{"formula": "Li2CoSnS4", "sg": "Pc", "xc": "r²SCAN", "VB1–VB2 splitting in the spin channel of the VBM [eV]": 0.01}